Simulation summary

## SiO2 (amorphous, Si-CH3 surface density 4.1/nm²), reaction C-H* + RuO4 → C-(RuO4·H)*, lateral cell area: 1.45 nm²
rev-vdW-DF2//r2SCAN+rVV10 results
remark: r2SCAN+rVV10 missed its lab check on barriers; a lower, reacted state exists; may include the release of crowding strain; one patch of a glass that a learned potential made; the slab may have a lower form
E_a from the adsorbed state: 1.32 eV

## C adlayer on the Mo(111) surface, simulation cell of 1.2 nm² in the surface plane
rev-vdW-DF2 results
remark: lies above a mixture of thinner and denser layers in rev-vdW-DF2
integral formation energy per adsorbate at 3.3 nm⁻², CH4(g)/H2(g) references: 1.13 eV

## an N dangling bond (backed by three Ga) near the interface of Si3N4 on GaN(1-100), 1.0 Å into the GaN from interface 2, total charge 0, reaction: N• + H2 → N-H + H
r²SCAN results
remark: one path at one site in one model; a doubtful saddle; no saddle lies above both ends; more than one step, with one saddle converged; not checked against measurements
reverse activation energy: 1.00 eV

## HBr-covered AlN(10-10) (9.7 HBr/nm², initially bare), removal of one surface atom as NH3(g), lateral cell area of 0.93 nm²
rev-vdW-DF2//r2SCAN+rVV10 results
remark: not checked against measurements; a rebuilt layer, which a real surface needn't reach; an upper bound
lowest removal energy found among the sites, with any ligands supplied by the surface: 2.92 eV

## a bilayer of WSSe (S-W-Se from the bottom) on MoSSe (Se-Mo-S from the bottom) in AbA BcB stacking, sites lettered from the bottom, anions in capitals, strained to a common lattice
rev-vdW-DF2 results
remark: not checked against measurements
valence band edge referenced to the upper vacuum level: -4.814 eV
conduction band edge with respect to the vacuum level above the slab: -3.916 eV

## amorphous phase of In-Ga-Zn-O with 5:1:6 cation stoichiometry, Zn atom (bonded to 5 O; 3.35 Å from the defect) at interstitial H (charge -1; as H on metal; nearest metals In at 1.9 Å, Zn at 1.9 Å, Zn at 3.0 Å, In at 3.1 Å and In at 3.3 Å)
r²SCAN results
remark: not checked against measurements; a learned potential made the glass; usually not the lowest form at this charge; without the cell's charged background, about 0.2 eV higher per unit of positive charge; with the core hole its sign may differ
initial-state Zn 1s core-level binding energy shift relative to the Zn average in the defect-free film: -0.29 eV
initial-state Zn 1s core-level shift (CLS) from the same atom's binding energy in the pristine structure: -0.01 eV

## Al3Ti in I4/mmm, isolated [100] wire in vacuum, 0.46 nm in diameter,, D022 structure, 4 atoms per repeat, as Al3Ti, 300 K, current along the wire
RPBE on rescaled r2SCAN geometries results
remark: not checked against measurements; functionals differ widely on its moments
ballistic conductance: 1.66 G₀
ballistic conductance per unit cross-sectional area: 0.766 ×10¹⁵ S/m²
Sharvin conductance per unit area relative to the bulk value: 1.43
conductivity normalised by its bulk value at the same constant τ: 0.884
relative contribution of the majority spin channel to the total ballistic conductance: 34 %

## gas-phase reaction GaCl3(AsH3) → GaCl3 + AsH3
PBE0-D3(BJ) results
remark: this method missed its lab check
enthalpy of bond dissociation at 298 K: 56.3 kJ mol⁻¹
reaction entropy change at 298 K, 1 bar: 135 J/(mol K)

## third transition state in the aqueous cleavage of the Si-O bond of SiH3-OSiH3 (a cluster model of hydrogen silsesquioxane) by acid hydrolysis with H3O⁺, 3 further explicit waters, etchant at 1 mol/L, associative path; at this point: Si-O breaks and H transfer
B3LYP-D4/C-PCM results
Si–O(leaving group) distance: 2.214 Å
imaginary frequency (absolute value): 576 cm⁻¹

## amorphous gallium zinc oxide with an atomic Ga:Zn ratio of 2:1, O atom (bonded to 3 Ga at 1.78 to 1.93 Å), quenched structure 1, no defects
r2SCAN with semicore states results
remark: such values missed their lab check; a learned potential made the glass
NQCC C_Q for ¹⁷O: 5.33 MHz

## HfSiO4 in I41/amd, interstitial H, charge 0, spin 1/2, about C2 symmetry, nucleus: Si with 4 O at 1.63 to 1.64 Å, 1.91 Å from the atom with the most spin, mean of 2 alike
PBEsol on HSE06 geometries results
remark: this charge is never the stable one; the isotropic part lacks core polarization
Fermi-contact hyperfine coupling a for silicon-29: 16.8 MHz
anisotropic ²⁹Si hyperfine constant b (A∥ = a + 2b): -1.94 MHz

## the gas-phase reaction NbCl5 → NbCl4 + Cl
r2SCAN+rVV10//PBE0-D3(BJ) results
remark: not checked against measurements
ΔH_r(T = 298 K): 308.2 kJ mol⁻¹

## e + BrF5 → F + BrF4+ + 2e (dissociative ionization, gas phase)
CCSD(T)//ωB97X-D3(BJ) results
remark: not checked against measurements
reaction threshold energy from thermochemistry at 0 K: 13.18 eV

## (Al, Cl) co-doped rutile TiO2 with 2 Al replacing Ti and 2 Cl replacing O in 8 formula units, most stable configuration found, cell and ions fully relaxed, Cm symmetry
HSE06 on r2SCAN+rVV10 geometries results
remark: not checked against measurements
computed bandgap: 3.86 eV

## zinc-blende AlAs, nickel interstitial defect, neutral, defect concentration 1 × 10²⁰ cm⁻³
PBEsol (partly with r2SCAN force constants) + T-matrix and Boltzmann transport results
remark: the same calculation in r2SCAN missed its lab check; rough, as an atom is too loosely held to be harmonic
phonon thermal conductivity at 300 K with mean free paths limited to 20 nm by boundary scattering: 5.95 W/(m K)
phonon thermal conductivity at 300 K with mean free paths limited to 100 nm by boundary scattering: 11.4 W/(m K)
phonon thermal conductivity at 300 K with mean free paths limited to 1000 nm by boundary scattering: 19.1 W/(m K)

## solution equilibrium C2H4N4 ⇄ C2H3N4⁻ + H⁺ (solvent: water), ligand, in any protonation state: 3-amino-1,2,4-triazole
ωB97M-V/SMD//B3LYP-D4 with 12 explicit outer waters plus a DLPNO-CCSD(T) correction found without them results
remark: the method's mean absolute error on like measurements is 1.0 log units
pKa value at 25 °C: 10.4